First-principles data

* Zr₂Al₂O₇ (amorphous), reaction Al-O + NH3 → Al-NH2 + H-O of one molecule with one Al-O bond, mean of representative bonds, n = 3: rev-vdW-DF2 on r2SCAN+rVV10 geometries (remark: the same calculation in r2SCAN+rVV10 missed its lab check on reaction energies; a learned potential made the glass; the search is unsure in glasses with a metal; at some sites the attacked bond doesn't fully break; at some sites it includes a lasting rearrangement of the glass) energy of reaction from the separated gas molecule and glass, negative when energetically favored 1.76 eV
* SrTiO₃ (perovskite, 4 f.u.) with H interstitial (×2) and Sr vacancy (×1) defects, most stable arrangement identified, unstressed, Cm (No. 8), pseudo-cubic frame a ≤ b ≤ c, mechanically clamped monodomain at 0 K: r2SCAN+rVV10 with PBEsol's Born charges and ε∞ (remark: this method missed its lab check; functionals disagree over twofold along one direction; the cell is polar, so this may be a frozen ferroelectric's response; omits the quantum motion that keeps real SrTiO3 non-polar) average total (electronic + ionic) dielectric constant 56.7, ε_a(0) 108, static dielectric constant along b 31.9, static ε_r along c 30.3
* polar o-HfO₂ with 6.25% of the cations replaced by Gd and 1.56% of the O sites left vacant as compensation, fully relaxed, one Hf₃₀Gd₂O₆₃ SQS, lowest unconstrained polarization switching pathway found for 32 f.u.: LDA (remark: not checked against measurements) energy barrier for polarization reversal 48.1 meV per formula unit
* Ga vacancy near the interface of Al2O3 on GaN(0001), 1.6 Å deep in GaN from interface 2, the N-polar (0001̄) face of GaN in contact with Al₂O₃, 4-fold N coordinated: TASK (remark: one site in one model; the same calculation in HSE06 missed its lab check) trap energy E_T − E_V for the -1/-2 transition, with respect to the GaN valence band 1.44 eV